{"compound": "fluorinated bixbyite In2O3(111) with 3.4 bridging F per nm²", "system": "recoil ejection of F from the surface, F recoil at polar 50° from the outward normal, random open azimuth, F outermost with 2 bonds to surface In atoms, 1.78 nm² slab cell, 0 K", "method": "r2SCAN", "remark": "not checked against measurements", "rigid dissociation energy for loss of neutral F (no atoms relaxed) [eV]": 5.19}
{"compound": "the second transition state in the aqueous cleavage of the Si-Si bond of Si(SiH3)3-SiH3 (a cluster model of silicon) by water (helped by H3PO4)", "system": "3 further explicit waters, etchant at 1 mol/L, associative path; at this point: Si-Si breaks", "method": "ωB97M-V/SMD//B3LYP-D4", "Si-Si Wiberg bond order (bond to the leaving group)": 0.52, "IAO atomic charge at the Si centre [e]": 0.39, "intrinsic atomic orbital (IAO) charge of the departing silicon [e]": 0.01}
{"compound": "a-MgSiO3", "system": "reaction Si-O + HBr → Si-Br + H-O of one molecule with one Si-O bond, for cleavage of one typical Si–O bond of length 1.73 Å, Si center bound to 4 O, departing O bound to 2 Si and 1 Mg, angles at O of 120° and 132° to the bond", "method": "PBE0-D3(BJ) on r²SCAN+rVV10 geometries", "remark": "a learned potential made the glass; the molecule falls apart with no barrier", "theoretical zone-centre energy gap of the cell at the product geometry [eV]": 6.23}
{"compound": "ZrSiO4", "space_group": "I41/amd", "system": "La substituting for Zr (La_Zr), charge +1, spin 1, about C1 symmetry, nucleus: Zr with 8 O at 2.05 to 2.31 Å, 2.11 Å from the atom with the most spin", "method": "PBEsol on HSE06 geometries", "remark": "the defect's images may have set the spin's place", "quadrupole interaction constant eQV_zz/h for zirconium-91 [MHz]": -27.5, "∫(ρ↑ − ρ↓) dV over the atom's Voronoi cell [electrons]": -0.010}
{"compound": "Al(N(CH3)2)Cl2 adsorbed on Al/Cu-terminated θ-CuAl2(101)", "method": "optB88-vdW//rev-vdW-DF2", "remark": "the same calculation in rev-vdW-DF2 missed its lab check on binding energies", "ΔG of adsorption at 200 °C and a pressure of 10 Pa, harmonic adsorbate model [eV]": -0.82, "ΔG of adsorption at 300 °C and a pressure of 10 Pa, harmonic adsorbate model [eV]": -0.54, "ΔG of adsorption at 400 °C and a pressure of 10 Pa, harmonic adsorbate model [eV]": -0.27}
{"compound": "Co(CH2CHCH2)(CO)3* on Co/Si-terminated CoSi(100) precovered with 2.6 CH2CHCH2/nm²", "system": "surface cell area 1.56 nm²", "method": "rev-vdW-DF2", "remark": "this method missed its lab check on clean surfaces", "adsorption energy (negative values indicate binding) [eV]": -1.55}
{"compound": "Ta(CH3)2* dissociation to Ta(CH2)(CH3)* + H* over ε-TaN(10-11) with N termination", "method": "harmonic transition-state theory on rev-vdW-DF2", "remark": "this method missed its lab check on barriers", "log10(k_f/s⁻¹) at 200 °C": 9.9, "log10(k_f/s⁻¹) at 300 °C": 10.5, "log10(k_f/s⁻¹) at 400 °C": 10.9, "log10 of the reverse rate constant in s⁻¹ at 300 °C, per site at unit coverages": 4.1}
{"compound": "hydroxylated monoclinic HfO2(-111), with 2.3 terminal OH and 2.3 bridging OH per nm²", "system": "band of the antisymmetric C-F stretch of CF bonded to C and two F (the higher in wavenumber of 2 such; one mode per cell) at the reacting site after the step OH* + CF3COOH → O2CCF3* + H2O, 1.3 nm² cell", "method": "r²SCAN+rVV10", "remark": "not checked against measurements; the product may have lower forms", "IR intensity per cell with the field normal to the surface [km/mol]": 130}
{"compound": "amorphous InGaZnO_x (In/Ga/Zn molar ratio 1/2/1)", "system": "In atom (neighbours O at 2.16, 2.20, 2.21, 2.24, 2.32 and 2.34 Å; nearest metal Ga at 3.06 Å; 2.68 Å from the defect) at an O vacancy with one H 3.7 Å away (charge 0; as H on metal; the missing O was bonded to 1 In and 2 Ga; the metals nearest to the vacant site are In at 1.7 Å, Ga at 1.8 Å, In at 2.7 Å, Ga at 2.8 Å and Ga at 3.2 Å)", "method": "r2SCAN", "remark": "a learned potential made the glass; it may ionize in a larger cell; this form is never the stable one in HSE06", "atomic s spin population ρ_s in the PAW sphere [electrons]": 0.005, "spin-up minus spin-down p occupancy of the atom's PAW sphere [electrons]": 0.000, "atomic d spin population ρ_d within the PAW radius [electrons]": 0.000}
{"compound": "Al3Sc", "space_group": "Pm-3m", "system": "free-standing 2.53 nm diameter [100] nanowire, 120 atoms per repeat, as Al90Sc30, 300 K, current along the wire", "method": "r2SCAN", "remark": "not checked against measurements", "ballistic conductance for a Fermi level shift of -0.2 eV [G₀]": 25.0, "ballistic conductance for a Fermi level shift of -0.1 eV [G₀]": 23.2, "ballistic conductance for a Fermi level shift of +0.1 eV [G₀]": 23.7, "ballistic conductance for a Fermi level shift of +0.2 eV [G₀]": 25.6}
{"compound": "gas-phase ion-pair formation e⁻ + SnMe3(NSi2H6) → SnMe3⁺ + NSi2H6⁻ + e⁻", "method": "CCSD(T)//ωB97X-D3(BJ)", "remark": "not checked against measurements", "E_th (thermochemical, 0 K) [eV]": 7.23}
{"compound": "initially clean rutile SnO2(110) with 7.0 O atoms per nm² each replaced by 2 F atoms", "system": "reaction O(surface) + 2 HF(g) → 2 F(surface) + H2O(g), 1.29 nm² surface cell", "method": "r²SCAN+rVV10", "remark": "not checked against measurements; a rebuilt layer, which a real surface needn't reach; sensitive to the slab's thickness", "mean ΔE_rxn from zero up to this coverage [eV]": -1.35, "ΔE_r averaged over the coverage interval starting at 4.7 nm⁻² and ending at this coverage [eV]": -0.35}